Computed values

crystal	space group	case	theory	remark	result	expt.
Fe2YGe2 (001) surface	I4/mmm	-	r2SCAN	-	surface energy 1.7 J/m2	-
Ba2CaMoO6	Fm-3m	-	HSE06	-	calculated least direct gap 3.51 eV	-
orthorhombic FeSi2	-	-	r2SCAN	-	formation energy -0.3 eV/atom	formation enthalpy = -81.6 kJ/mol (298 K)
LaPt6B2	P6/mmm	-	r2SCAN	-	bulk modulus 183 GPa	-
Sc5Te4 (210) surface	I4/m	-	r2SCAN	-	surface energy 0.5 J/m2	-
CuCrO2	R-3m	-	r²SCAN+DMFT at 600 K, paramagnetic	-	paramagnet's largest lasting local moment along one axis by DMFT 2.90 μB	-
Co3CsO6	C2/m	transition: Néel	HSE06 fit to orders	-	Curie-Weiss temperature by the fit to orders in HSE06 -88 K	-
TeSeO4	Ima2	-	diffusion Monte Carlo on cohesion (with LDA's fixed nodes, against r²SCAN)	-	correction by diffusion Monte Carlo to the cohesive energy -0.16 eV per atom	-
Ba5Bi2O2	P4/mmm	-	r²SCAN+rVV10	-	volume 34 Å³/atom	-
Sc4Sr3O9	R3	-	diffusion Monte Carlo on cohesion (with LDA's fixed nodes)	-	cohesive energy by diffusion Monte Carlo 6.37 eV per atom	-
CdZn2O3	Cc	(22-1) surface	r2SCAN	may be polar	surface energy 1.3 J/m2	-
Bi2Sr2Ba2O (001) surface	I4/mmm	-	r²SCAN+rVV10	-	surface energy 0.4 J/m2	-
K3HSe2O8	C2/c	-	diffusion Monte Carlo on cohesion (with LDA's fixed nodes, against r²SCAN)	-	correction by diffusion Monte Carlo to the cohesive energy -0.01 eV per atom	-
V3GaO9	Cc	-	r²SCAN+U+rVV10	-	volume 14 Å³/atom	-
C4N4Te	P212121	(011) surface	r²SCAN+rVV10	-	surface energy 0.2 J/m2	-
Mn2PbF6	P-31m	-	HSE06	-	calculated band gap 4.6 eV	-
In3Mn (111) surface	P4_2/mnm	-	r2SCAN	-	surface energy 0.7 J/m2	-
Ag3F5	C2/m	-	r2SCAN	the magnetic order is undecided	largest atomic moment 0.43 μB; magnetisation 0.10 T; size of the spin polarisation at Fermi level 100 %	-
Ge4Se3S	P-1	-	HSE06	-	calculated least direct gap 1.45 eV	-
SnP2S6	R3	-	a photovoltaic cell's simulation (drift-diffusion, with HSE06's gap and AMSET on r²SCAN's bands)	-	cell efficiency in sunlight 8.21 %; fill factor in sunlight 84 %; short-circuit current per watt in sunlight 71 mA/W; open-circuit voltage in sunlight 1.37 V	-
TiAs12O20	I23	-	r2SCAN	-	volume 13 Å³/atom	-
wurtzite BeSe	-	-	r2SCAN	-	density 4.24 g/cm³; cohesive energy 4.09 eV/atom	BeSe (F-43m): cohesive energy = 725 kJ/mol (heats of formation); BeSe (sphalerite, F-43m): density = 4.315 g/cm³
β-Cu3Ti (102) surface	-	-	r2SCAN	-	work function 4.3 eV	-
HfPdAs	P-62m	-	r2SCAN	-	density 11.77 g/cm³; energy above competing phases 109 meV/atom; cohesive energy 5.30 eV/atom; states at Fermi level 0.56 per eV per atom	-